r2SCAN+SOC predicts that the Mg2LaY2 (0 0 1) surface (space group Cmcm) (t_film = 5.5 Å) has an electron work function of 3.4 eV.

r²SCAN gives the V3Ru5 (1 0 0) surface (space group Pbam) (t_film = 5.2 Å) an electron work function of 4.3 eV.

GGA-PBEsol gives the Y3NiIn3Sn2 (10-10) surface (space group P-62m) (t_film = 13.0 Å) an electron work function of 3.5 eV.

HISS gives a (010) film of Sc3Ta2NbC6 (about 14 Å thick ({11-20} on the underlying hexagonal axes), with Hf for the outermost Sc) an electron work function of 4.0 eV.

HISS gives the (11-20) surface of BaLa2Pt (space group R-3m) (8.4 Å film) an electron work function of 2.7 eV.

AM05 gives the RhCo2 (1 0 0) surface (space group P4/nmm) (t_film = 3.9 Å) an electron work function of 4.1 eV.

r²SCAN gives the Mg3TiRh4 (10-10) surface (space group R-3m) (t_film = 3.8 Å) an electron work function of 4.0 eV.

HSE gives the Sr2Cu (1 0 1) surface (space group I4/mcm) (t_film = 7.7 Å) an electron work function of 2.5 eV.